Calculated properties

AuAsO4 [Cc] by r2SCAN+rVV10 => valence-band density-of-states effective mass 8.5 m₀, VB effective density of states at 300 K 6.3e+20 per cm³, VB1–VB2 splitting 0.09 eV
orthorhombic ILuS [No. 59] by r2SCAN+rVV10 => valence-band density-of-states effective mass 0.79 m₀, VB effective density of states at 300 K 1.8e+19 per cm³, VB1–VB2 splitting 0.15 eV
monoclinic I<sub>4</sub>KY [No. 12] by r2SCAN+rVV10 => valence-band density-of-states effective mass 2.2 m₀, VB effective density of states at 300 K 8.2e+19 per cm³, VB1–VB2 splitting 0.05 eV
monoclinic LaN<sub>3</sub>O<sub>9</sub> [No. 14] by r2SCAN+rVV10 => valence-band density-of-states effective mass 12 m₀, VB effective density of states at 300 K 1.1e+21 per cm³, VB1–VB2 splitting 0.00 eV
CIPS (copper indium phosphorus sulfide) [No. 9] by r2SCAN+rVV10 => valence-band density-of-states effective mass 3.5 m₀, VB effective density of states at 300 K 1.6e+20 per cm³, VB1–VB2 splitting 0.00 eV
orthorhombic PPtTe [No. 60] by r2SCAN+rVV10 => valence-band density-of-states effective mass 2.8 m₀, VB effective density of states at 300 K 1.1e+20 per cm³, VB1–VB2 splitting 0.00 eV
orthorhombic BrCLiO<sub>2</sub> [No. 59] by r2SCAN+rVV10 => valence-band density-of-states effective mass 11 m₀, VB effective density of states at 300 K 9.3e+20 per cm³, VB1–VB2 splitting 0.00 eV
monoclinic Cl<sub>4</sub>CuMg [No. 14] by r2SCAN+rVV10 => valence-band density-of-states effective mass 5.8 m₀, VB effective density of states at 300 K 3.5e+20 per cm³, energy separation to the next valence band of the same spin 0.00 eV